Simulation summary

formula & space group & theory & result \\
\hline
TaSr2Rb3O6 & C2/m, No. 12 & r2SCAN meta-GGA & electron density-of-states effective mass 0.67 mₑ; NC (300 K) 1.4e+19 cm^-3; splitting between the lowest and second-lowest conduction bands 1.02 eV; hole eff. mass 4.9 mₑ; density of states effective mass of holes 13 mₑ; NV (300 K) 1.2e+21 cm^-3 \\
MoNaCs2Cl6 double perovskite & - & r2SCAN+U+rVV10 & electron density-of-states effective mass 1.1 mₑ; NC (300 K) 3e+19 cm^-3; energy distance to the next-lowest conduction band with the same spin orientation 0.23 eV; hole eff. mass 2.8 mₑ; density of states effective mass of holes 3.7 mₑ; NV (300 K) 1.8e+20 cm^-3 \\
Hf3N4 (hafnium(IV) nitride) & R-3m, No. 166 & r2SCAN meta-GGA & electron density-of-states effective mass 1.9 mₑ; NC (300 K) 6.5e+19 cm^-3; splitting between the lowest and second-lowest conduction bands 2.17 eV; hole eff. mass 0.44 mₑ; density of states effective mass of holes 0.43 mₑ; NV (300 K) 7.1e+18 cm^-3 \\
CaSb2O4 & P42/mbc & r2SCAN meta-GGA & electron density-of-states effective mass 0.92 mₑ; NC (300 K) 2.2e+19 cm^-3; splitting between the lowest and second-lowest conduction bands 0.40 eV; hole eff. mass 1.8 mₑ; density of states effective mass of holes 3.1 mₑ; NV (300 K) 1.4e+20 cm^-3 \\
AlLa2NaS5 & Cmc21, No. 36 & r2SCAN meta-GGA & electron density-of-states effective mass 1.3 mₑ; NC (300 K) 3.7e+19 cm^-3; splitting between the lowest and second-lowest conduction bands 0.19 eV; hole eff. mass 0.76 mₑ; density of states effective mass of holes 1.0 mₑ; NV (300 K) 2.5e+19 cm^-3 \\
SrCsPS4 & P21/m, No. 11 & r2SCAN+rVV10 & electron density-of-states effective mass 0.72 mₑ; NC (300 K) 1.5e+19 cm^-3; splitting between the lowest and second-lowest conduction bands 0.39 eV; hole eff. mass 1.5 mₑ; density of states effective mass of holes 3.6 mₑ; NV (300 K) 1.7e+20 cm^-3 \\
Cs3Tl3CdBr8 & R-3m & r2SCAN+rVV10 & electron density-of-states effective mass 0.79 mₑ; NC (300 K) 1.7e+19 cm^-3; splitting between the lowest and second-lowest conduction bands 0.44 eV; hole eff. mass 1.7 mₑ; density of states effective mass of holes 2.4 mₑ; NV (300 K) 9.4e+19 cm^-3 \\
AlTl2RbF6 & R-3m, No. 166 & r2SCAN meta-GGA & electron density-of-states effective mass 1.3 mₑ; NC (300 K) 3.7e+19 cm^-3; splitting between the lowest and second-lowest conduction bands 0.65 eV; hole eff. mass 1.8 mₑ; density of states effective mass of holes 9.9 mₑ; NV (300 K) 7.8e+20 cm^-3 \\